Calculated properties

AlRh₆Mn₅ (Immm, No. 71)
functional: r2SCAN
Bader volume averaged over Mn sites: 10.4 Å3
Bader volume averaged over Rh sites: 18.1 Å3
Bader volume averaged over Al sites: 5.7 Å3